r²SCAN predicts that Mg8Au2In [C2/m] has a volume-specific absorption cross-section σ_abs/V of a small sphere in H₂O (400–700 nm) of 11 μm²/μm³ and a volume-specific absorption cross-section σ_abs/V of a small sphere in H₂O (700–1350 nm) of 2.2 μm²/μm³.
r2SCAN+rVV10 gives Ba2SbO2SI [P21/m] a density of states effective mass for electrons of 1.9 m_0, an effective density of states for electrons at T = 300 K of 6.7e+19 cm^-3, a gap to the next-higher conduction band of 0.68 eV, an effective mass of holes of 2.1 m_0, a mdh* of 3.2 m_0 and a VB effective density of states at 300 K of 1.4e+20 cm^-3.
r²SCAN gives Sc3Ru2Zn [P-3m1] a bulk modulus B0 of 127 GPa.
r²SCAN gives Zr6RuPd [I4/mmm] a L* value of 82, a CIE a* of 1, a b* coordinate in CIELAB colour space of 8 and a CIELAB chroma of 8.
r²SCAN gives Pd5AuBi4 [I4] a bare plasma frequency ωpl of 4.40 eV, an rms electron group velocity at EF of 6.24 ×10⁵ m/s, a ρ0 × λ of 16.9 ×10⁻¹⁶ Ω m², a minimum unscreened plasma frequency of 4.40 eV, a maximum plasma frequency of 4.42 eV and a figure of merit ρλ along the optimal transport axis of 16.0 ×10⁻¹⁶ Ω m².
r2SCAN+rVV10 gives ordered AgIn0.5Ga0.5Te2 [I-42m] a n(Ag 4d) per atom summed over filled states of 9.9, an occupied Ag 4d band centre relative to the VBM of -4.06 eV, a n(In 5s) per atom summed over filled states of 1.1, an occupied In 5s band centre relative to the VBM of -6.31 eV, a n(In 5p) per atom summed over filled states of 1.7 and a n(Ga 4s) per atom summed over filled states of 1.2.
r²SCAN predicts that SrZn2SnGe [I4mm] has an ε2 at 0.5 eV excluding the intraband (Drude) term of 15, an ε2 at 0.75 eV excluding the intraband (Drude) term of 14, an ε2 at 1 eV excluding the intraband (Drude) term of 16, an ε2 at 1.25 eV excluding the intraband (Drude) term of 18, an ε2 at 1.5 eV excluding the intraband (Drude) term of 22 and an ε2 at 2 eV excluding the intraband (Drude) term of 24.
r²SCAN predicts that Y4PS3 [Cmmm] has a ρ × λ (worst axis) of 17.2 ×10⁻¹⁶ Ω m².
r2SCAN+rVV10 predicts that Rb2NpS2Cl2 [I4/mmm] has a formation energy per atom of -2.01 eV atom⁻¹.
r²SCAN gives Ti6CBi [R-3m] a n(Ti 3d) per atom summed over filled states of 2.9, a Ti 3d-band center vs. EF (occupied states) of -1.61 eV, a n(C 2p) per atom summed over filled states of 3.4, a C 2p-band center vs. EF (occupied states) of -3.96 eV, a n(Bi 6s) per atom summed over filled states of 1.6 and a Bi 6s-band center vs. EF (occupied states) of -12.19 eV.
r²SCAN gives Ni9GaAl2 [P4/mmm] a mean Bader effective charge QB of Ni of -0.51 e, a mean Bader effective charge QB of Ga of 0.46 e and a mean Bader effective charge QB of Al of 2.05 e.
r2SCAN shifted to the HSE06 gap predicts that K2Ti2S5 [C2/c] has a refractive index approximately perpendicular to (001) at a wavelength of 589 nm of 2.76, a refractive index nb at 589 nm of 2.79 and a refractive index at 589 nm in a direction 3° from the a axis of 3.11.
r²SCAN gives Ag4AuGa3 [I4/mmm] a volume-specific absorption cross-section σ_abs/V of a small sphere in H₂O (400–700 nm) of 13 μm²/μm³ and a volume-specific absorption cross-section σ_abs/V of a small sphere in H₂O (700–1350 nm) of 1.9 μm²/μm³.
r²SCAN gives Zr2V4Ge3C3 [C2/c] a Ge 4p-band center vs. EF (occupied states) of -3.82 eV, a n(C 2p) per atom summed over filled states of 3.3 and a C 2p-band center vs. EF (occupied states) of -4.22 eV.
r²SCAN predicts that Hf6CoZn2 [P-62m] has a Zn quadrupolar coupling constant CQ (absolute value) of 20.7 MHz and a highest nuclear quadrupole resonance frequency of zinc of 6.20 MHz.
r²SCAN gives LaMgAgGe2 [I-4m2] a calculated VBM–CBM gap of 0.00 eV.
r2SCAN+rVV10 gives PaHSeBr [R3m] a magnetization M of 0.25 μ_B/atom.
r²SCAN gives TaV2Ga [P4/mmm] an unscreened Drude plasma frequency ħω_p of 2.59 eV, a lowest of the three principal unscreened plasma energies of 2.22 eV, an energy of the lowest plasmon mode of 19.44 eV, a fraction of incident sunlight absorbed by an opaque specimen of 45 %, a VLT (10 nm film) of 16 % and a hyperbolic bandwidth of 0.00 eV.
r²SCAN predicts that Sc2Ga2Al [P4/mbm] has a n(Sc 3d) per atom summed over filled states of 1.8, a Sc 3d-band center vs. EF (occupied states) of -1.62 eV, a n(Ga 4s) per atom summed over filled states of 1.1, a Ga 4s-band center vs. EF (occupied states) of -6.82 eV, a n(Ga 4p) per atom summed over filled states of 2.5 and a Ga 4p-band center vs. EF (occupied states) of -2.72 eV.
r²SCAN predicts that AgAu8Zn6 [R-3] has a DOS at EF with SOC of 0.27 per eV per atom.
r2SCAN+rVV10 gives Ti2MoTe6 [C2/m] an average volume per atom of 27.8 Å3/atom.
r²SCAN predicts that Rh5SnGe [P4/mmm] has a Rh–Ge nearest-neighbor distance of 2.48 angstrom, a Rh–Rh nearest-neighbor distance of 2.73 angstrom and a Rh–Sn nearest-neighbor distance of 2.73 angstrom.
r2SCAN+rVV10 predicts that CsCuUTe3 [Cmcm] has a ratio of bulk to shear moduli (K/G) of 1.66, a vl of 2.66 km s⁻¹, a transverse sound velocity of 1.54 km s⁻¹, a Debye-averaged speed of sound of 1.71 km s⁻¹, a Debye temp. of 156 K and a minimum lattice thermal conductivity of 0.30 W/(m K).
r²SCAN gives BaYIn2 [P4/mmm] a calculated VBM–CBM gap of 0.00 eV.
r²SCAN predicts that ordered Rb0.5K0.5InO [Cm] has a density of states effective mass for electrons of 0.74 m_0, an effective density of states for electrons at T = 300 K of 1.6e+19 cm^-3, a gap to the next-higher conduction band of 1.37 eV, an effective mass of holes of 1.0 m_0, a mdh* of 2.0 m_0 and a VB effective density of states at 300 K of 6.9e+19 cm^-3.
r²SCAN gives CaNi6As4 [P-6m2] a bare plasma frequency ωpl of 3.52 eV, an rms electron group velocity at EF of 3.58 ×10⁵ m/s, a ρ0 × λ of 14.8 ×10⁻¹⁶ Ω m², a minimum unscreened plasma frequency of 3.26 eV, a maximum plasma frequency of 3.98 eV and a figure of merit ρλ along the optimal transport axis of 11.7 ×10⁻¹⁶ Ω m².
r²SCAN gives BaSi4O9 [P-6c2] a modulus of rigidity (G) of 81.7 GPa, an elastic modulus of 207 GPa, a Poisson's ratio ν of 0.27, a calculated density of 3.80 g/cm^3, a bulk modulus B of 146 GPa and an AU of 0.07.
r2SCAN+rVV10 predicts that Cs3Ca2I2Br5 [I4/mmm] has a mean Bader effective charge QB of Cs of 0.85 e, a mean Bader effective charge QB of Ca of 1.54 e, a mean Bader effective charge QB of I of -0.80 e and a mean Bader effective charge QB of Br of -0.81 e.
r²SCAN predicts that CuAl [C2/m] has a bulk modulus B0 of 131 GPa.
r2SCAN+U gives RaMn2O3 [Immm] a hull distance of 0.0 meV/atom, a calculated density of 7.18 g/cm^3 and a formation energy with SOC of -2.238 eV atom⁻¹.
HSE predicts that Tl2CuCdCl6 [I4/m] has a calculated VBM–CBM gap of 2.21 eV.
r2SCAN+U shifted to the HSE06 gap gives Ac2ScMoO6 [P21/c] a static index of refraction (electronic only) of 2.21, a high-frequency dielectric constant of 4.90, a real refractive index (589 nm) of 2.29, a birefringence Δn at long wavelengths of 0.011, a birefringence Δn at 589 nm of 0.009 and a νd of 21.